Relaxed structures from a DFT study of interstitial C at the threading edge (a-type) dislocation in AlN (P63mc)

They can include metastable forms and reference structures, such as a clean host or a free molecule. Learned potentials proposed many of the starting structures, and made any amorphous part.

The defect in the perfect supercell (Al336CN336, charge -2), relaxed in r2SCAN:
673
Lattice="17.088 -18.8346 0 20.1949 18.8346 0 0 0 9.9566" pbc="T T T"
C 1.778 1.028 0.086
Al 3.338 1.927 0.082
N 16.945 -16.995 1.943
N 15.511 -14.324 1.857
N 18.652 -14.35 1.863
N 21.79 -14.302 1.88
N 10.868 -11.654 1.884
N 17.088 -11.654 1.876
N 20.203 -11.65 1.88
N 13.973 -11.648 1.879
N 23.324 -11.636 1.885
N 9.319 -8.966 1.885
N 12.425 -8.964 1.884
N 15.535 -8.966 1.883
N 18.643 -8.965 1.884
N 21.753 -8.962 1.886
N 24.865 -8.957 1.888
N 7.769 -6.278 1.882
N 10.875 -6.277 1.885
N 13.983 -6.277 1.886
N 17.089 -6.277 1.887
N 20.195 -6.276 1.888
N 23.303 -6.274 1.889
N 26.411 -6.273 1.89
N 29.514 -6.279 1.889
N 6.218 -3.589 1.876
N 9.325 -3.588 1.883
N 12.431 -3.588 1.886
N 15.537 -3.588 1.888
N 18.642 -3.588 1.889
N 21.747 -3.587 1.89
N 24.853 -3.586 1.89
N 27.957 -3.587 1.889
N 31.06 -3.591 1.887
N 1.521 -1.042 1.943
N 4.666 -0.888 1.863
N 7.78 -0.894 1.88
N 10.884 -0.897 1.885
N 13.987 -0.898 1.888
N 17.091 -0.898 1.89
N 20.195 -0.898 1.891
N 23.298 -0.897 1.891
N 26.401 -0.896 1.89
N 29.502 -0.897 1.888
N 32.601 -0.9 1.885
N 35.697 -0.915 1.86
N 6.277 1.805 1.88
N 9.354 1.8 1.885
N 12.445 1.795 1.888
N 15.543 1.793 1.89
N 18.644 1.792 1.891
N 21.747 1.793 1.891
N 24.848 1.795 1.89
N 27.946 1.796 1.888
N 31.037 1.798 1.886
N 34.106 1.803 1.881
N 7.795 4.499 1.886
N 10.892 4.49 1.888
N 13.991 4.484 1.89
N 17.093 4.482 1.89
N 20.196 4.482 1.89
N 23.3 4.484 1.89
N 26.403 4.486 1.888
N 29.505 4.489 1.886
N 32.607 4.494 1.882
N 9.336 7.185 1.888
N 12.437 7.177 1.89
N 15.538 7.17 1.89
N 18.643 7.169 1.889
N 21.749 7.171 1.889
N 24.854 7.174 1.887
N 27.959 7.177 1.886
N 10.88 9.87 1.89
N 13.983 9.863 1.89
N 17.085 9.853 1.889
N 20.195 9.855 1.887
N 23.303 9.859 1.885
N 26.41 9.863 1.884
N 15.529 12.548 1.888
N 18.629 12.528 1.886
N 21.748 12.54 1.882
N 24.86 12.545 1.879
N 17.074 15.232 1.885
N 20.167 15.184 1.881
N 23.312 15.215 1.857
N 3.274 1.891 2.001
Al 1.564 0.904 2.088
Al 17.07 -15.237 2.447
Al 3.106 -1.813 2.447
Al 13.98 -15.25 2.462
Al 20.224 -15.2 2.5
Al 12.427 -12.555 2.47
Al 15.531 -12.556 2.462
Al 18.643 -12.568 2.456
Al 21.765 -12.534 2.475
Al 10.874 -9.864 2.474
Al 13.98 -9.866 2.471
Al 17.089 -9.872 2.47
Al 20.196 -9.868 2.473
Al 23.309 -9.854 2.478
Al 26.414 -9.86 2.479
Al 9.319 -7.172 2.473
Al 12.426 -7.175 2.474
Al 15.535 -7.179 2.475
Al 18.642 -7.179 2.476
Al 21.749 -7.175 2.477
Al 24.859 -7.169 2.479
Al 27.964 -7.172 2.479
Al 4.659 -4.486 2.462
Al 7.763 -4.479 2.47
Al 10.872 -4.483 2.474
Al 13.981 -4.487 2.476
Al 17.088 -4.488 2.478
Al 20.195 -4.487 2.479
Al 23.302 -4.484 2.479
Al 26.409 -4.482 2.48
Al 29.515 -4.483 2.479
Al 6.205 -1.786 2.456
Al 9.32 -1.792 2.472
Al 12.429 -1.795 2.476
Al 15.536 -1.797 2.478
Al 18.642 -1.796 2.48
Al 21.748 -1.795 2.48
Al 24.853 -1.793 2.48
Al 27.959 -1.793 2.479
Al 31.064 -1.794 2.476
Al 34.168 -1.797 2.469
Al 4.715 0.899 2.5
Al 7.795 0.899 2.474
Al 10.889 0.896 2.477
Al 13.989 0.895 2.479
Al 17.092 0.895 2.48
Al 20.196 0.896 2.48
Al 23.3 0.897 2.48
Al 26.403 0.898 2.479
Al 29.503 0.898 2.478
Al 32.596 0.896 2.478
Al 35.671 0.885 2.455
Al 6.227 3.595 2.467
Al 9.333 3.591 2.476
Al 12.436 3.587 2.478
Al 15.54 3.586 2.48
Al 18.645 3.587 2.48
Al 21.749 3.588 2.48
Al 24.854 3.589 2.479
Al 27.96 3.589 2.477
Al 31.065 3.589 2.473
Al 7.778 6.286 2.476
Al 10.882 6.281 2.478
Al 13.986 6.277 2.48
Al 17.091 6.277 2.48
Al 20.197 6.278 2.479
Al 23.303 6.279 2.478
Al 26.409 6.28 2.477
Al 29.515 6.28 2.475
Al 12.431 8.97 2.479
Al 15.535 8.966 2.48
Al 18.643 8.967 2.478
Al 21.75 8.97 2.476
Al 24.856 8.971 2.475
Al 27.962 8.971 2.475
Al 13.981 11.659 2.479
Al 17.083 11.651 2.479
Al 20.194 11.658 2.474
Al 23.302 11.661 2.471
Al 26.409 11.661 2.472
Al 15.531 14.348 2.476
Al 18.627 14.329 2.478
Al 21.745 14.353 2.462
Al 20.154 16.998 2.455
N 17.085 -15.194 4.331
N 3.151 -1.821 4.331
N 1.557 0.9 4.265
N 35.672 0.868 4.34
N 20.141 17.008 4.341
N 13.974 -15.245 4.364
N 20.209 -15.201 4.388
N 12.423 -12.551 4.37
N 15.528 -12.542 4.363
N 18.646 -12.541 4.36
N 21.763 -12.535 4.373
N 10.872 -9.863 4.374
N 13.978 -9.859 4.372
N 17.089 -9.86 4.37
N 20.199 -9.858 4.373
N 23.31 -9.853 4.377
N 26.415 -9.86 4.378
N 9.322 -7.174 4.373
N 12.428 -7.172 4.374
N 15.535 -7.173 4.375
N 18.643 -7.172 4.376
N 21.75 -7.17 4.377
N 24.858 -7.168 4.379
N 27.962 -7.173 4.379
N 4.669 -4.495 4.363
N 7.772 -4.486 4.37
N 10.877 -4.484 4.374
N 13.984 -4.484 4.376
N 17.09 -4.484 4.378
N 20.195 -4.484 4.378
N 23.301 -4.482 4.379
N 26.406 -4.482 4.379
N 29.509 -4.486 4.378
N 6.23 -1.797 4.36
N 9.331 -1.794 4.372
N 12.435 -1.795 4.376
N 15.539 -1.795 4.378
N 18.643 -1.795 4.379
N 21.747 -1.794 4.38
N 24.851 -1.793 4.38
N 27.954 -1.794 4.378
N 31.055 -1.797 4.376
N 34.154 -1.805 4.373
N 4.707 0.886 4.388
N 7.794 0.899 4.373
N 10.891 0.897 4.376
N 13.991 0.895 4.378
N 17.093 0.895 4.38
N 20.196 0.895 4.38
N 23.299 0.896 4.38
N 26.4 0.897 4.379
N 29.5 0.897 4.377
N 32.596 0.895 4.377
N 6.232 3.598 4.367
N 9.337 3.592 4.375
N 12.438 3.587 4.378
N 15.541 3.585 4.379
N 18.645 3.585 4.38
N 21.748 3.586 4.38
N 24.852 3.587 4.379
N 27.956 3.589 4.377
N 31.06 3.59 4.373
N 7.78 6.288 4.375
N 10.883 6.282 4.378
N 13.986 6.276 4.379
N 17.091 6.275 4.379
N 20.196 6.275 4.379
N 23.302 6.277 4.378
N 26.407 6.279 4.377
N 29.512 6.281 4.375
N 12.43 8.969 4.379
N 15.534 8.963 4.379
N 18.641 8.963 4.378
N 21.749 8.964 4.376
N 24.856 8.967 4.375
N 27.962 8.969 4.375
N 17.081 11.648 4.378
N 13.977 11.656 4.378
N 20.193 11.651 4.373
N 23.303 11.654 4.371
N 26.412 11.656 4.372
N 15.524 14.342 4.376
N 18.626 14.331 4.377
N 21.746 14.344 4.364
Al 17.073 -17.04 4.793
Al 1.546 -0.909 4.793
Al 15.536 -14.351 4.95
Al 3.096 1.788 4.862
Al 23.301 15.25 4.95
Al 18.638 -14.347 4.955
Al 21.761 -14.34 4.964
Al 10.875 -11.659 4.962
Al 13.982 -11.66 4.959
Al 17.09 -11.665 4.954
Al 20.196 -11.662 4.96
Al 23.31 -11.652 4.965
Al 9.32 -8.967 4.963
Al 12.427 -8.969 4.963
Al 15.536 -8.973 4.962
Al 18.642 -8.973 4.962
Al 21.75 -8.969 4.965
Al 24.86 -8.964 4.967
Al 7.765 -6.274 4.961
Al 10.873 -6.277 4.963
Al 13.981 -6.28 4.964
Al 17.088 -6.282 4.965
Al 20.195 -6.281 4.966
Al 23.302 -6.278 4.968
Al 26.411 -6.275 4.969
Al 29.517 -6.276 4.968
Al 6.21 -3.582 4.954
Al 9.318 -3.585 4.961
Al 12.427 -3.589 4.965
Al 15.535 -3.59 4.967
Al 18.641 -3.59 4.968
Al 21.748 -3.589 4.969
Al 24.855 -3.587 4.969
Al 27.963 -3.585 4.968
Al 31.069 -3.586 4.966
Al 4.661 -0.901 4.955
Al 7.766 -0.895 4.959
Al 10.876 -0.897 4.964
Al 13.983 -0.899 4.967
Al 17.089 -0.899 4.968
Al 20.195 -0.898 4.969
Al 23.301 -0.897 4.969
Al 26.407 -0.896 4.969
Al 29.514 -0.896 4.967
Al 32.62 -0.897 4.964
Al 35.725 -0.898 4.965
Al 6.229 1.799 4.964
Al 9.332 1.796 4.964
Al 12.435 1.794 4.967
Al 15.539 1.792 4.969
Al 18.644 1.793 4.969
Al 21.748 1.794 4.969
Al 24.853 1.795 4.969
Al 27.958 1.795 4.968
Al 31.063 1.795 4.966
Al 34.174 1.786 4.964
Al 7.775 4.488 4.962
Al 10.882 4.486 4.967
Al 13.987 4.484 4.969
Al 17.092 4.484 4.969
Al 20.197 4.485 4.969
Al 23.302 4.486 4.968
Al 26.408 4.486 4.967
Al 29.516 4.485 4.964
Al 32.626 4.481 4.958
Al 9.328 7.179 4.967
Al 12.433 7.177 4.968
Al 15.538 7.174 4.969
Al 18.644 7.175 4.968
Al 21.75 7.177 4.967
Al 24.856 7.178 4.966
Al 27.963 7.177 4.965
Al 10.878 9.869 4.968
Al 13.984 9.867 4.969
Al 17.088 9.863 4.968
Al 20.196 9.867 4.965
Al 23.302 9.869 4.964
Al 26.409 9.868 4.963
Al 15.535 12.557 4.967
Al 18.639 12.553 4.967
Al 21.747 12.563 4.958
Al 24.855 12.559 4.959
Al 17.086 15.247 4.964
Al 20.187 15.252 4.965
N 17.019 -16.995 6.668
N 1.558 -0.978 6.668
N 15.52 -14.337 6.846
N 3.104 1.793 6.802
N 23.305 15.229 6.846
N 18.645 -14.347 6.851
N 21.775 -14.337 6.854
N 10.87 -11.655 6.862
N 13.976 -11.653 6.858
N 17.091 -11.658 6.855
N 20.199 -11.657 6.86
N 23.317 -11.647 6.862
N 9.32 -8.966 6.863
N 12.426 -8.965 6.863
N 15.536 -8.968 6.862
N 18.643 -8.967 6.862
N 21.752 -8.965 6.865
N 24.863 -8.961 6.866
N 7.768 -6.276 6.861
N 10.875 -6.276 6.863
N 13.983 -6.278 6.864
N 17.089 -6.278 6.865
N 20.196 -6.277 6.866
N 23.303 -6.275 6.868
N 26.411 -6.274 6.868
N 29.515 -6.278 6.868
N 6.217 -3.585 6.855
N 9.324 -3.586 6.861
N 12.431 -3.588 6.865
N 15.537 -3.588 6.867
N 18.642 -3.588 6.868
N 21.747 -3.587 6.868
N 24.853 -3.586 6.869
N 27.959 -3.586 6.868
N 31.064 -3.589 6.866
N 4.665 -0.894 6.851
N 7.773 -0.895 6.86
N 10.881 -0.897 6.864
N 13.986 -0.898 6.867
N 17.091 -0.898 6.868
N 20.195 -0.897 6.869
N 23.299 -0.897 6.869
N 26.403 -0.896 6.868
N 29.508 -0.897 6.866
N 32.614 -0.899 6.862
N 35.732 -0.894 6.868
N 6.239 1.81 6.854
N 9.34 1.799 6.862
N 12.44 1.795 6.866
N 15.542 1.793 6.868
N 18.644 1.792 6.869
N 21.747 1.793 6.869
N 24.85 1.794 6.868
N 27.952 1.796 6.866
N 31.053 1.797 6.863
N 34.161 1.794 6.859
N 7.789 4.496 6.861
N 10.89 4.489 6.866
N 13.99 4.484 6.868
N 17.093 4.482 6.869
N 20.196 4.482 6.869
N 23.3 4.484 6.868
N 26.404 4.486 6.867
N 29.507 4.488 6.864
N 32.611 4.489 6.857
N 9.334 7.183 6.866
N 12.436 7.177 6.868
N 15.539 7.172 6.868
N 18.643 7.171 6.868
N 21.749 7.172 6.867
N 24.854 7.174 6.866
N 27.959 7.177 6.864
N 10.88 9.87 6.868
N 13.984 9.865 6.868
N 17.087 9.858 6.867
N 20.195 9.858 6.865
N 23.302 9.861 6.863
N 26.409 9.865 6.863
N 18.637 12.543 6.863
N 21.747 12.546 6.857
N 15.532 12.553 6.867
N 24.858 12.551 6.858
N 17.081 15.243 6.862
N 20.187 15.236 6.859
Al 1.482 0.856 7.16
Al 13.981 -15.254 7.442
Al 17.084 -15.279 7.402
Al 20.204 -15.262 7.428
Al 12.429 -12.558 7.448
Al 15.536 -12.563 7.443
Al 21.756 -12.554 7.448
Al 17.09 -9.875 7.45
Al 4.655 -4.478 7.443
Al 7.761 -4.477 7.449
Al 3.077 -1.78 7.402
Al 4.652 0.913 7.428
Al 7.774 0.902 7.447
Al 23.3 11.664 7.449
Al 21.742 14.356 7.443
Al 18.643 -12.574 7.454
Al 10.874 -9.865 7.452
Al 13.981 -9.868 7.45
Al 20.196 -9.872 7.452
Al 23.307 -9.861 7.454
Al 26.414 -9.861 7.456
Al 9.318 -7.171 7.452
Al 12.427 -7.175 7.453
Al 15.535 -7.18 7.453
Al 18.642 -7.18 7.454
Al 21.749 -7.177 7.456
Al 24.858 -7.171 7.457
Al 27.965 -7.172 7.458
Al 10.871 -4.483 7.453
Al 13.981 -4.487 7.455
Al 17.088 -4.488 7.456
Al 20.195 -4.487 7.457
Al 23.302 -4.484 7.458
Al 26.41 -4.482 7.458
Al 29.517 -4.482 7.457
Al 6.2 -1.783 7.454
Al 9.316 -1.791 7.452
Al 12.428 -1.795 7.455
Al 15.536 -1.797 7.457
Al 18.642 -1.796 7.458
Al 21.748 -1.795 7.458
Al 24.855 -1.793 7.458
Al 27.962 -1.792 7.457
Al 31.072 -1.791 7.455
Al 34.187 -1.786 7.453
Al 10.882 0.897 7.454
Al 13.987 0.895 7.457
Al 17.091 0.895 7.458
Al 20.196 0.896 7.458
Al 23.301 0.897 7.458
Al 26.406 0.898 7.457
Al 29.512 0.898 7.455
Al 32.624 0.899 7.452
Al 35.77 0.912 7.466
Al 6.226 3.594 7.452
Al 9.33 3.591 7.453
Al 12.435 3.587 7.456
Al 15.539 3.586 7.458
Al 18.644 3.587 7.458
Al 21.75 3.588 7.458
Al 24.855 3.589 7.457
Al 27.961 3.589 7.455
Al 31.069 3.588 7.452
Al 7.776 6.284 7.453
Al 10.881 6.281 7.456
Al 13.986 6.278 7.458
Al 17.091 6.278 7.458
Al 20.197 6.279 7.457
Al 23.303 6.28 7.456
Al 26.409 6.28 7.455
Al 29.516 6.279 7.453
Al 12.432 8.971 7.457
Al 15.536 8.968 7.457
Al 18.643 8.969 7.456
Al 21.75 8.971 7.454
Al 24.856 8.972 7.453
Al 27.962 8.971 7.453
Al 13.983 11.661 7.457
Al 17.088 11.658 7.455
Al 20.195 11.662 7.452
Al 26.407 11.664 7.45
Al 15.538 14.354 7.455
Al 18.643 14.353 7.452
Al 20.228 17.071 7.467
N 0.958 0.555 8.828
N 17.074 -15.254 9.302
N 13.956 -15.235 9.342
N 20.288 -15.159 9.314
N 15.531 -12.55 9.34
N 12.42 -12.548 9.348
N 21.78 -12.508 9.344
N 13.979 -9.861 9.35
N 17.09 -9.867 9.35
N 4.663 -4.489 9.34
N 7.767 -4.48 9.349
N 3.093 -1.801 9.302
N 6.207 -1.782 9.35
N 34.147 -1.809 9.346
N 4.783 0.935 9.314
N 7.825 0.9 9.344
N 32.57 0.895 9.347
N 23.305 11.65 9.348
N 26.411 11.658 9.35
N 18.613 14.308 9.348
N 21.746 14.325 9.342
N 18.648 -12.568 9.35
N 10.871 -9.861 9.352
N 20.198 -9.861 9.351
N 26.417 -9.856 9.356
N 23.314 -9.844 9.352
N 9.32 -7.172 9.352
N 12.428 -7.173 9.352
N 15.536 -7.175 9.353
N 18.642 -7.174 9.354
N 21.75 -7.17 9.355
N 24.859 -7.165 9.356
N 27.962 -7.172 9.357
N 10.876 -4.483 9.352
N 13.983 -4.485 9.354
N 17.089 -4.485 9.356
N 20.195 -4.484 9.357
N 23.3 -4.482 9.357
N 26.406 -4.481 9.357
N 29.509 -4.486 9.356
N 9.327 -1.794 9.351
N 12.434 -1.796 9.354
N 15.539 -1.796 9.356
N 18.643 -1.795 9.357
N 21.747 -1.794 9.358
N 24.85 -1.793 9.358
N 27.953 -1.794 9.356
N 31.052 -1.798 9.354
N 10.901 0.896 9.352
N 13.994 0.894 9.356
N 17.094 0.894 9.357
N 20.196 0.895 9.358
N 23.298 0.896 9.358
N 26.398 0.897 9.356
N 29.491 0.897 9.353
N 35.615 0.906 9.367
N 6.26 3.614 9.353
N 9.347 3.595 9.353
N 12.442 3.588 9.356
N 15.542 3.585 9.357
N 18.645 3.585 9.358
N 21.748 3.586 9.358
N 24.851 3.587 9.357
N 27.953 3.589 9.355
N 31.054 3.593 9.352
N 7.787 6.296 9.353
N 10.886 6.283 9.356
N 13.987 6.276 9.357
N 17.091 6.274 9.357
N 20.197 6.274 9.357
N 23.302 6.276 9.356
N 26.406 6.279 9.355
N 29.51 6.282 9.352
N 12.431 8.97 9.357
N 15.533 8.961 9.357
N 18.641 8.961 9.356
N 21.75 8.963 9.354
N 24.857 8.966 9.353
N 27.962 8.97 9.353
N 17.076 11.641 9.354
N 20.192 11.645 9.352
N 13.977 11.655 9.356
N 15.522 14.341 9.354
N 20.145 16.939 9.367
Al 17.078 -17.073 9.941
Al 15.539 -14.366 9.914
Al 18.659 -14.42 9.916
Al 21.797 -14.295 9.935
Al 10.873 -11.657 9.94
Al 13.984 -11.664 9.935
Al 17.095 -11.679 9.932
Al 20.195 -11.669 9.935
Al 23.321 -11.637 9.942
Al 9.32 -8.965 9.941
Al 12.428 -8.969 9.94
Al 15.537 -8.976 9.939
Al 18.642 -8.976 9.94
Al 21.749 -8.97 9.942
Al 24.863 -8.959 9.945
Al 7.763 -6.271 9.939
Al 10.873 -6.277 9.941
Al 13.982 -6.282 9.942
Al 17.088 -6.283 9.943
Al 20.194 -6.281 9.944
Al 23.302 -6.277 9.946
Al 26.412 -6.273 9.947
Al 29.518 -6.276 9.946
Al 6.201 -3.571 9.932
Al 9.316 -3.584 9.939
Al 12.427 -3.589 9.943
Al 15.535 -3.591 9.945
Al 18.641 -3.591 9.946
Al 21.748 -3.589 9.947
Al 24.855 -3.587 9.947
Al 27.962 -3.585 9.946
Al 31.069 -3.586 9.944
Al 1.52 -0.888 9.941
Al 7.76 -0.892 9.935
Al 10.875 -0.898 9.941
Al 13.983 -0.899 9.945
Al 17.089 -0.9 9.947
Al 20.195 -0.898 9.947
Al 23.3 -0.897 9.947
Al 26.406 -0.896 9.946
Al 29.512 -0.895 9.944
Al 32.618 -0.894 9.938
Al 35.729 -0.896 9.912
Al 4.609 -0.847 9.916
Al 6.286 1.808 9.935
Al 9.351 1.798 9.942
Al 12.441 1.793 9.945
Al 15.541 1.792 9.947
Al 18.644 1.793 9.948
Al 21.748 1.794 9.948
Al 24.852 1.795 9.947
Al 27.953 1.796 9.945
Al 31.048 1.796 9.942
Al 34.125 1.8 9.944
Al 7.795 4.499 9.945
Al 10.889 4.489 9.945
Al 13.989 4.484 9.947
Al 17.092 4.483 9.948
Al 20.197 4.484 9.947
Al 23.302 4.486 9.947
Al 26.407 4.487 9.945
Al 29.512 4.488 9.943
Al 32.618 4.489 9.938
Al 9.333 7.184 9.945
Al 12.435 7.178 9.947
Al 15.538 7.173 9.947
Al 18.644 7.174 9.947
Al 21.75 7.176 9.945
Al 24.856 7.177 9.944
Al 27.962 7.178 9.943
Al 10.88 9.871 9.946
Al 13.984 9.866 9.946
Al 17.087 9.859 9.946
Al 20.196 9.863 9.944
Al 23.303 9.867 9.942
Al 26.408 9.87 9.941
Al 18.633 12.54 9.943
Al 15.534 12.555 9.944
Al 21.749 12.552 9.939
Al 24.853 12.563 9.936
Al 17.087 15.245 9.939
Al 20.174 15.203 9.944
Al 23.29 15.26 9.914
